Calculated properties

Within r2SCAN, a (110) slab of tetragonal Co3Ga2Al (P4/mmm) (4.0 Å slab) is found to have an average DOS within approximately ±0.2 eV of the Fermi level of 0.448 states/eV per atom, a spin polarization around the Fermi energy of -29.92 % and a largest atomic spin magnetic moment of 1.514 μ_B.
Within PBEsol, a (010) slab of orthorhombic FeN2 (iron pernitride) (Pnnm) (4.6 Å slab) is found to have an average DOS within approximately ±0.2 eV of the Fermi level of 0.831 states/eV per atom, a spin polarization around the Fermi energy of -64.73 % and a largest atomic spin magnetic moment of 1.089 μ_B.
A (100) slab of monoclinic Sc2Mn2Ga2C (C2/m) (4.3 Å slab) was studied in r2SCAN+rVV10, where its average DOS within approximately ±0.2 eV of the Fermi level equals 0.588 states/eV per atom, its spin polarization around the Fermi energy equals 37.15 % and its largest atomic spin magnetic moment equals 3.658 μ_B.
Within WC, orthorhombic TiNbMoCo (Imm2) is found to have an average DOS within approximately ±0.2 eV of the Fermi level of 1.170 states/eV per atom and a mean magnitude of the group velocity on the Fermi surface of 2.777 10⁵ m/s.
Within r2SCAN, tetragonal RhPtNi2 (P4mm) is found to have an average DOS within approximately ±0.2 eV of the Fermi level of 1.167 states/eV per atom, a mean magnitude of the group velocity on the Fermi surface of 3.335 10⁵ m/s, a spin polarization around the Fermi energy of -56.69 % and a largest atomic spin magnetic moment of 0.896 μ_B.
A (11-20) slab of rhombohedral MgSc4PdCu2 (R-3m) (7.0 Å slab) was studied in PBEsol, where its average DOS within approximately ±0.2 eV of the Fermi level equals 1.098 states/eV per atom.
A (11-20) slab of hexagonal Ti2In (P6_3/mmc) (9.4 Å slab) was studied in HSE06, where its average DOS within approximately ±0.2 eV of the Fermi level equals 0.788 states/eV per atom.
Within LDA, tetragonal Nb5Se2 (I4/mmm) is found to have an average DOS within approximately ±0.2 eV of the Fermi level of 0.793 states/eV per atom.
A (110) slab of orthorhombic Hf2ZrN (Pnna) (9.4 Å slab) was studied in PBEsol, where its average DOS within approximately ±0.2 eV of the Fermi level equals 0.828 states/eV per atom.
Within HSE03, the (100) surface of RuCoNi (I4mm) (10.2 Å film) is found to have an average DOS within approximately ±0.2 eV of the Fermi level of 0.407 states/eV per atom, a spin polarization around the Fermi energy of -32.15 % and a largest atomic spin magnetic moment of 2.322 μ_B.
A (101) slab of tetragonal CrPt (P4/mmm) (10.8 Å slab) was studied in PBEsol (remark: not the ground state; doubtful), where its average DOS within approximately ±0.2 eV of the Fermi level equals 1.072 states/eV per atom, its spin polarization around the Fermi energy equals 9.76 % and its largest atomic spin magnetic moment equals 2.554 μ_B.
A 2D form of monoclinic NbMo3S4Se4 (Cm) (1L nanosheet) was studied in r2SCAN+D3(BJ), where its average DOS within approximately ±0.2 eV of the Fermi level equals 0.292 states/eV per atom.
A (11-20) slab of SrPtAs (film thickness ~11 Å, plane indexed on the ordered lattice, Ba replacing the outermost Sr atoms) was studied in HISS+SOC, where its average DOS within approximately ±0.2 eV of the Fermi level equals 0.292 states/eV per atom.
Within r2SCAN, a (001) slab of LaIr4Ge6 (film thickness ~9 Å, plane indexed on the ordered lattice, Sn replacing the outermost Ge atoms) is found to have an average DOS within approximately ±0.2 eV of the Fermi level of 0.527 states/eV per atom.
Within vdW-DF, a (100) slab of TiAu (thickness ≈ 14 Å, Cu substituted for the outermost Au) is found to have an average DOS within approximately ±0.2 eV of the Fermi level of 1.096 states/eV per atom, a spin polarization around the Fermi energy of 8.80 % and a largest atomic spin magnetic moment of 1.266 μ_B.
Within PBEsol, a (101) slab of tetragonal RaMnSbF (P4/nmm) (8.2 Å slab) (remark: not the ground state) is found to have an average DOS within approximately ±0.2 eV of the Fermi level of 0.508 states/eV per atom, a spin polarization around the Fermi energy of 17.02 % and a largest atomic spin magnetic moment of 3.613 μ_B.